First-principles data

cubic niobium carbide (Fm-3m, No. 225), Au(i) migration by r2SCAN meta-GGA => Bader charge of Au (in the lowest state) -0.88 e, magnetic moment of Au (in the lowest state) 0 μB, relaxation volume (in the lowest state) 23.3 Å³, shortest Au-C distance (in the lowest state) 2.20 Å, shortest Au-Nb distance (in the lowest state) 2.50 Å
Au interstitial in a-SiO2, net charge 0, mean of per-cell minimum-energy sites by r2SCAN meta-GGA (remark: a learned potential made the glass) => Bader charge of Au 0.03 e, net spin moment 1 μB
interstitial metal atom, Au, in a-SiN:H with hydrogen concentration of 20 at.%, net charge +2, mean of per-cell minimum-energy sites by r2SCAN meta-GGA (remark: the glass is a bond-switching model; an electronic state is unsure; charge or spin leaves the guest in some cells; the guest binds to a flaw of the glass in some cells) => Bader charge of Au -0.45 e, net spin moment 1 μB
Nb2N (P-31m), Au migration by the vacancy mechanism, on Nb's site, paired with a vacancy of Nb by r2SCAN meta-GGA => Bader charge of Au (at the transition state) -0.90 e, magnetic moment of Au (at the transition state) 0 μB, relaxation volume (at the transition state) 1.7 Å³, shortest Au-N distance (at the transition state) 2.39 Å, shortest Au-Nb distance (at the transition state) 2.72 Å
an extra Au atom in amorphous TaB2, relaxed from the largest voids, mean over sites by r2SCAN meta-GGA (remark: a learned potential made the glass) => Bader charge of Au (at rest) -0.75 e, Bader volume of Au (at rest) 17.8 Å³, magnetic moment of Au (at rest) 0 μB, distance from Au to its nearest atom (at rest) 2.14 Å